DFT results

Crystal; Symmetry; System; Theory; Remark; Result
Cr1 O8 Sb1 Sc2; Cmmm; neutral Sb_Sc, 24-atom cell, from the pure elements; r²SCAN+rVV10; -; defect formation energy 3.58 eV
Fe2 Ge1 Mn1; I4/mmm; -; PBEsol+DMFT; -; calculated energy band gap 0.00 eV
Co3 Ge1 Mn2; P3̄m1; -; GGA-PBEsol; -; "transverse wave speed c_T in a polycrystalline solid 3.495 km/s; Debye temperature from elastic constants 518.6 K"
Bi1 O6 Y3; R3̄; La_Y, 1 in 12; vdW-DF2; doubtful: it includes the strain energy of another functional's geometry; substitution energy 0.42 eV
Na3Cu3P2Se2S6; P1; -; r2SCAN meta-GGA; -; calculated energy band gap 1.94 eV
HfTi2Ga2; P4/mbm; -; r2SCAN meta-GGA; -; density of states within about 0.4 eV of the Fermi energy 0.918 states/eV per atom
CsVMo2O8; P-3m1; -; v2-sregTM; -; total magnetic moment per atom 0.17 μB per atom
LiTl2TiCl6; -; (10-10) film, about 12 Å thick (on the ordered crystal's own axes), with F for the outermost Cl; r2SCAN meta-GGA; -; VBM depth below vacuum 4.52 eV
CdGaNO; Pca21; (110) surface, 8.9 Å film; optB86b-vdW; doubtful: it includes the strain energy of another functional's geometry; surface energy 1.64 J/m²
S3 Ti1; P2₁/m; Y_Ti, 1 in 8; rVV10; -; substitution energy -0.48 eV
CrFeSb4; P2/m; (110) surface, 8.3 Å film; HSE06 hybrid DFT; -; calculated energy band gap 0.00 eV
NiAg2Al4; I4mm; neutral Al vacancy (next to 4 Ni), 35-atom cell; HSE06 hybrid DFT; -; density of states within about 0.4 eV of the Fermi energy 0.318 states/eV per atom
Hf1 In1 Ni1 Pt1; -; (110)-oriented film, about 9 Å thick, with Sn for the outermost In; GGA-PBEsol; -; work function 4.32 eV
Ge3 Hf3 Ti2; P6₃/mcm; Si_Ge, 1 in 12; optB88-vdW; -; density of states within about 0.4 eV of the Fermi energy 0.555 states/eV per atom
Ga5 In1 Se3 Te3; -; neutral Se_Te (site 1 of 3) in a sheet, 36-atom cell, from the pure elements; HSE06 hybrid DFT; doubtful: it includes the strain energy of another functional's geometry; defect formation energy -0.47 eV
H4CoO2Br2; C2/m; -; PBEsol+DMFT; -; "largest paramagnetic-state d-shell local moment at long times 2.856 μ_B; largest equal-time local magnetic moment of any d shell 2.882 μ_B"